Calculated properties

According to B3LYP-D4/C-PCM with 12 explicit outer waters, [Ni(C5HF6O2)(H2O)4]+ in aqueous media (octahedral, triplet, ligand bound by 2 carbonyl O; ligand, in any protonation state: hexafluoroacetylacetonate) has a mean bond length from Ni to the ligand's carbonyl O of 2.069 Å, an average Ni–OH₂ bond length of 2.090 Å, a number of hydrogen bonds donated to outer-sphere water molecules of 8 and a H-bond count with outer waters (solute as acceptor) of 5.